formula  symmetry  system  theory  remark  energy of substitution [eV]
wurtz-stannite Ag2CdGeS4  -  As substituting for S (AsS) (site 2 of 3), 1/16 substitution  LDA  doubtful: it includes the strain energy of another functional's geometry  1.7
Cs2AgNbSe4  #15  Sb substituting for Se (SbSe), 1/16 substitution  PET-OMat-S (machine-learned potential)  -  2.3
CuAu-ordered copper indium sulfide  -  Ta substituting for In (TaIn), 1/8 substitution  r²SCAN+SOC  -  1.1
cubic perovskite BaMoO3  Pm-3m  Cs substituting for Ba, 1 in 8  HSE  doubtful: it includes the strain energy of another functional's geometry  3.1
Zr3O  #182  Pb substituting for Zr (PbZr), 1/18 substitution  BEEF-vdW  doubtful: it includes the strain energy of another functional's geometry  1.2
BaPd2P4  I4/mmm  S substituting for P, 1 in 16  WC  -  0.4
AgInTe2  Pna21  Cd substituting for In, 1 in 8  r²SCAN+rVV10  doubtful: it includes the strain energy of another functional's geometry  0.5
α-tin  #227  substitutional Na (NaSn), 1/32 substitution  HSE  doubtful: it includes the strain energy of another functional's geometry  2.1
Mo4Cr3  Cmmm  Pb substituting for Mo (14-fold site), 1 in 16  PET-OMat-S (machine-learned potential)  -  2.3
C15 TaV2  -  Cd substituting for vanadium (Cd_V), 1/16 substitution  vdW-DF-cx  doubtful: it includes the strain energy of another functional's geometry  1.0
thortveitite (scandium disilicate)  #12  Fe substituting for Sc (FeSc), 1/8 substitution  GGA-PBEsol  -  6.8
In4Ga3P3Sb4  #1  Pb substituting for In (PbIn) (site 2 of 4), 1/8 substitution  optB86b-vdW  doubtful: it includes the strain energy of another functional's geometry  0.9
Ca3Mg4Ge4  #12  Sb substituting for Ge (SbGe) (6-fold site), 1/12 substitution  SevenNet-l3i5 (machine-learned potential)  -  -0.2
MnGaGe  #129  Re substituting for Ge (ReGe), 1/8 substitution  PET-OMat-S (machine-learned potential)  -  1.2
InGa3As4  #156  Pb substituting for In (PbIn), 1/4 substitution  PET-OMAD-S (machine-learned potential)  -  1.1
Ni3AgAl4  #123  Co substituting for Ni (CoNi) (site 1 of 2), 1/12 substitution  LDA  doubtful: it includes the strain energy of another functional's geometry  0.1
TlPdF3  Pm-3m  Hg substituting for Tl, 1 in 8  GGA-PBEsol  doubtful  1.9
CaNb2Ru3  #123  W substituting for Nb (WNb), 1/8 substitution  OFR2  doubtful: it includes the strain energy of another functional's geometry  1.2
Ta4Mo2RuCo  #166  Ti substituting for Mo (TiMo), 1/8 substitution  GGA-PBEsol  -  0.6
InGa2P3  #6  Se substituting for P (SeP) (site 6 of 6), 1/12 substitution  LDA  doubtful: it includes the strain energy of another functional's geometry  0.3
WB  C2/c  Cd substituting for W, 1 in 14  r²SCAN+rVV10+SOC  doubtful: it includes the strain energy of another functional's geometry  3.6
RuNbO4  #113  Se substituting for O (SeO) (next to 1 Nb and 2 Ru), 1/16 substitution  r²SCAN+D3(BJ)-ATM  -  4.2
BaCu3O4  #65  Fe substituting for Cu (FeCu) (site 2 of 2), 1/12 substitution  r²SCAN  doubtful: it includes the strain energy of another functional's geometry  -2.4
hcp iron  #194  substitutional Zr (ZrFe), 1/36 substitution  SevenNet-0 (machine-learned potential)  -  0.0